Calculations on interstitial N in Ba3CaAl8 (space group Pmma) with r2SCAN yield a single-atom nitrogen binding energy in the host of 1.85 eV, a volume change on inserting one N atom of 10.9 Å3 and a difference in total cell magnetic moment (with minus without one interstitial N atom) of 0.00 μB.

Calculations on nitrogen at an interstitial site in tetragonal yttrium titanium silicide (YTiSi) (space group I4/mmm, #139) with r2SCAN yield a single-atom nitrogen binding energy in the host of 3.69 eV, a volume change on inserting one N atom of 0.5 Å3 and a difference in total cell magnetic moment (with minus without one interstitial N atom) of -3.57 μB.

With r2SCAN, we obtain for nitrogen at an interstitial site in hexagonal zirconium palladium germanide (Zr20Pd3Ge9) (space group P63/mcm, #193) a single-atom nitrogen binding energy in the host of 4.26 eV, a volume change on inserting one N atom of -2.6 Å3 and a difference in total cell magnetic moment (with minus without one interstitial N atom) of 0.00 μB.

Calculations on nitrogen at an interstitial site in hexagonal titanium vanadium silicide (Ti3V2Si3) (space group P63/mcm, #193) with r2SCAN yield a single-atom nitrogen binding energy in the host of 4.14 eV, a volume change on inserting one N atom of -2.0 Å3 and a difference in total cell magnetic moment (with minus without one interstitial N atom) of 0.29 μB.